Calculated properties

According to r2SCAN, Ba12Zn12ZrSnS28 (231) [I4/m] has a surface formation energy of 0.51 J m⁻².
According to r2SCAN+rVV10, the (010) surface of BaNbO3 [Cmcm] has a surface formation energy of 0.63 J m⁻².
At the r2SCAN level, Lu2MgO4 (311) [Fd-3m] shows a surface formation energy of 1.40 J m⁻².
According to r2SCAN, Al2Zr2S2F7 (110) [I4/mmm] has a surface formation energy of 0.72 J m⁻².